crystal & case & method & remark & 0 K thermochemical threshold energy [eV] \\
\hline
gas-phase dissociative ionization e⁻ + CoCp(OH2) → CoCp⁺ + H2O + 2 e⁻ & - & B2GP-PLYP-D3(BJ)//ωB97X-D3(BJ) & not checked against measurements & 7.91 \\
gas-phase ion-pair formation e⁻ + Si(vinyl)Cl3 → SiCl3⁻ + C2H3⁺ + e⁻ & - & CCSD(T)//ωB97X-D3(BJ) & not checked against measurements & 10.04 \\
the gas-phase dissociative ionization e⁻ + PdH(acac) → PdH⁺ + acac + 2 e⁻ & acac: acetylacetonato & B2GP-PLYP-D3(BJ)//ωB97X-D3(BJ) & not checked against measurements & 11.32 \\
electron-induced heterolytic dissociation CoI(CO) → CoI⁻ + CO⁺ in the gas phase & - & B2GP-PLYP-D3(BJ)//ωB97X-D3(BJ) & not checked against measurements; a ground state's spin is unsure & 14.94 \\